Calculated properties

r2SCAN gives a neutral indium-site vacancy in SnInCuSe4 (I-4) a change in total supercell magnetisation on introducing a vacancy of 2.91 μB. HSE06 predicts that NbTi3RbO9 (Pmn21) has a computed band-gap energy of 4.09 eV. HSE06 gives CdRh2O4 (Fd-3m) a computed smallest valence-to-conduction band separation at the same k-point of 2.75 eV. r2SCAN predicts that a (101)-oriented MgAg2SiO4 surface (I-4) (remark: may be polar) has a surface energy γ of 1.01 J m-2. r2SCAN gives a dilute Cr impurity in Ti4N (Cmmm) a Cr solution energy E_sol of 0.85 eV, an E_sol(Cr) at the solubility limit of 0.85 eV and a Cr impurity relaxation volume Ω_rel of -2.6 Å³. r²SCAN+DMFT at 600 K with a fixed double counting, paramagnetic gives Fe3CoAl4 (P4/mmm) (double counting: fixed, kelvin: 600) a computed paramagnetic-phase band gap from dynamical mean-field theory of 0.0 eV and a largest long-lived local moment of the paramagnet along a single axis from dynamical mean-field theory of 1.10 μB. r2SCAN predicts that Al16Ta24SiN8 (R3) (NM calculation) has a mean atomic volume of 14.6 Å3/atom. r2SCAN predicts that a (101)-oriented Au12Ba surface (I4/mmm) has a non-dissociative H2O adsorption energy with the r2SCAN functional of -0.77 eV. r2SCAN predicts that RhOs3 (P-6m2) has a magnetic moment per atom of 0.00 μB/atom. HSE06 gives cryolite-type ScNa3Cl6 a computed band-gap energy of 5.62 eV. derived from the filling of voids (a learned potential's choice of filling) predicts that CsFeS2O8 (P-3) has a Li insertion capacity of 69 mAh/g. r²SCAN+U gives NiMgO2 (R-3m) a G of 121 GPa and a Young's modulus E of 300 GPa. r²SCAN+rVV10 predicts that Ho2TeSe2 (Immm) has an E_f of -2.00 eV per atom. r²SCAN+rVV10 predicts that a (0001)-oriented HgSbAs surface (P3m1) has a surface energy γ of 0.40 J m-2. r²SCAN+rVV10 predicts that monoclinic TiBr4 has a crystallographic density Dx of 3.59 g/cm3, an energy above the convex hull of competing phases of -180 meV atom⁻¹ and a cohesive energy of 3.50 eV per atom. In experiments on it, the density is 3.33 g/cm³ (monoclinic). In experiments on TiBr4 (Pa-3), the cohesive energy is 3.13 eV per atom (heats of formation). r2SCAN predicts that Hf2CoAl8 (P4/mmm) has an E_f of -0.43 eV per atom. r2SCAN predicts that ZnCd2Se2S (Imm2) has a mean atomic volume of 25.4 Å3/atom. r²SCAN+rVV10 gives NaKSe (P4/nmm) a crystallographic density Dx of 2.77 g/cm3, an energy above the convex hull of competing phases of 10 meV atom⁻¹ and a cohesive energy of 2.90 eV per atom. r2SCAN gives a (110)-oriented Al8Fe4U surface (I4/mmm) a workfunction of 4.58 eV. r2SCAN gives ScCoGa5 (P4/mmm) an E_f of -0.44 eV per atom. r2SCAN gives the (001) surface of TaNb2B4 (Immm) a surface energy γ of 3.20 J m-2. a hydrogen-like model (on r²SCAN's band mass) predicts that Ca on Sc's site in Sc2S3 (Fddd) (remark: a hydrogen-like estimate) has an acceptor transition level relative to the valence band maximum of 0.02 eV and a depth ΔE of the deepest defect level from the closer of Ec and Ev of 0.02 eV. HSE06 predicts that GeSi3O5 (Cmc21) has a computed band-gap energy of 3.07 eV. r²SCAN+rVV10 gives a (100)-oriented ordered Sc2Se2.5S0.5 surface (C2/m) a workfunction of 5.28 eV. r2SCAN gives NiAg18N6Se5O18 (P3) a mean atomic volume of 14.6 Å3/atom. r2SCAN gives HfCu2 (P6/mmm) a mean atomic volume of 14.7 Å3/atom. r²SCAN+rVV10 gives In2Se2S (I41md) a crystallographic density Dx of 4.23 g/cm3, an energy above the convex hull of competing phases of 86 meV atom⁻¹ and a cohesive energy of 3.38 eV per atom. r2SCAN predicts that Hf2O (Pnnm) has an E_f of -1.88 eV per atom. r²SCAN+rVV10 predicts that a (130)-oriented Bi6In2Sr5 surface (Pbam) has a surface energy γ of 0.58 J m-2. HSE06 gives Dy3Au3As4 (I-43d) (remark: 4f levels left out) a computed smallest valence-to-conduction band separation at the same k-point of 1.30 eV. G0W0@r²SCAN (with r²SCAN's spin-orbit coupling added) gives Ca5SrO6 (C2/m) a computed lowest direct G₀W₀ quasiparticle gap including SOC of 6.60 eV and a computed G₀W₀+SOC gap difference Eg(direct) − Eg(fundamental) of 0.32 eV. NEVPT2 predicts that cubic ZnTe has an E(⁴T_1(F)) of Co²⁺ of 0.71 eV and an E(⁴T_1(P)) of Co²⁺ of 2.28 eV.